## rock-salt VC in Fm-3m
rev-vdW-DF2 results
top of the phonon spectrum, neglecting LO/TO splitting: 727 1/cm
E_ZPE: 0.079 eV per atom
lattice vibrational entropy at T = 298 K per mol of formula units: 29.8 J/(mol K)